{"formula": "Mn₃PdP₂", "sg": "Pmc2₁, orthorhombic", "xc": "r2SCAN meta-GGA", "free-carrier plasma frequency [eV]": 1.71, "rms electron group velocity at E_F [×10⁵ m/s]": 4.05, "product of electrical resistivity ρ and carrier mean free path λ [×10⁻¹⁶ Ω m²]": 69.3, "minimum plasma energy ħω_p [eV]": 0.67, "plasma frequency along the direction where it is highest [eV]": 2.19, "product of bulk resistivity and mean free path (ρ_0λ) along the optimal axis [×10⁻¹⁶ Ω m²]": 42.6}
{"formula": "LaNiRhSnP", "sg": "P4/nmm, tetragonal", "xc": "r2SCAN meta-GGA", "free-carrier plasma frequency [eV]": 4.31, "rms electron group velocity at E_F [×10⁵ m/s]": 4.64, "product of electrical resistivity ρ and carrier mean free path λ [×10⁻¹⁶ Ω m²]": 13.6, "minimum plasma energy ħω_p [eV]": 3.59, "plasma frequency along the direction where it is highest [eV]": 4.63, "product of bulk resistivity and mean free path (ρ_0λ) along the optimal axis [×10⁻¹⁶ Ω m²]": 12.2}
{"formula": "Sr3Zn2Ge2", "sg": "C2/m", "xc": "r2SCAN meta-GGA", "free-carrier plasma frequency [eV]": 2.62, "rms electron group velocity at E_F [×10⁵ m/s]": 3.96, "product of electrical resistivity ρ and carrier mean free path λ [×10⁻¹⁶ Ω m²]": 31.3, "minimum plasma energy ħω_p [eV]": 1.77, "plasma frequency along the direction where it is highest [eV]": 3.08, "product of bulk resistivity and mean free path (ρ_0λ) along the optimal axis [×10⁻¹⁶ Ω m²]": 22.0}
{"formula": "Zr₆CuGa₂", "sg": "P-62m, hexagonal", "xc": "r2SCAN meta-GGA", "free-carrier plasma frequency [eV]": 3.89, "rms electron group velocity at E_F [×10⁵ m/s]": 3.44, "product of electrical resistivity ρ and carrier mean free path λ [×10⁻¹⁶ Ω m²]": 12.3, "minimum plasma energy ħω_p [eV]": 2.28, "plasma frequency along the direction where it is highest [eV]": 5.91, "product of bulk resistivity and mean free path (ρ_0λ) along the optimal axis [×10⁻¹⁶ Ω m²]": 5.84}